| crystal | space group | case | theory | remark | result | experiment |
|---|---|---|---|---|---|---|
| orthorhombic HRhS₂ | #31 | +2% biaxial strain in the (010) plane | r2SCAN+rVV10 | - | strain-induced change in total energy 6.841 meV atom⁻¹; mean in-plane stress (negative in compression) 3.482 GPa | - |
| trigonal ordered ZnSe₀.₅Te₀.₅ | #156 | at 1 GPa | GGA-PBEsol | - | calculated minimum vertical band gap 0.527 eV | ZnSe0.5Te0.5 (alloy, F-43m) at ambient pressure: band gap = 2.3 eV |
| tetragonal ordered TiPtAuIn₀.₅Al₀.₅ | #115 | - | rMS-RPBEl | - | density of states N(E) averaged over approximately EF ± 0.2 eV 0.560 states/eV per atom | - |
| orthorhombic ordered SiSe₁.₅S₀.₅ | #42 | - | GGA-PBEsol | - | density of states N(E) averaged over approximately EF ± 0.2 eV 0.331 states/eV per atom | - |
| tetragonal sodium cobalt oxide (NaCoO₂) | #129 | - | HISS | not the ground state | lowest zone-center optical phonon frequency (negative if imaginary) 97.45 cm^-1 | - |
| Mg5ZnS2Se2Te2 | P1 | - | r2SCAN+D4 | - | volume per atom 26 Å3/atom | - |
| orthorhombic TiZn | #65 | - | TPSS | - | calculated band gap 0.0 eV | - |
| orthorhombic ordered Cd₀.₇₅Zn₀.₂₅Te₀.₇₅S₀.₂₅ | #25 | -2% uniaxial strain along [001] | HSE | - | maximum first-shell bond length around sulfur 2.562 Å; average transverse strain 0.783 % | - |
| CoNiCuSn2 | P3m1 | +2% biaxial strain in the (11-20) plane, other dimensions held | GGA-PBEsol | - | lowest zone-center optical phonon frequency (negative if imaginary) 96.75 cm^-1 | - |
| monoclinic ordered Ge₀.₁₂₅Si₀.₈₇₅ | #8 | -2.4% biaxial strain in the (001) plane, other dimensions held | GW (G0W0 from r2SCAN) | - | calculated band gap 1.0 eV | - |
| rhombohedral ordered AlP₀.₂Sb₀.₈ | #160 | - | r²SCAN | - | effective mass of electrons 0.18 m₀ | - |
| orthorhombic SSe₂Sr₃ | #71 | - | PET-OMAD-S (machine-learned potential) | without LO-TO splitting | highest Γ-point phonon frequency 202 cm^-1 | - |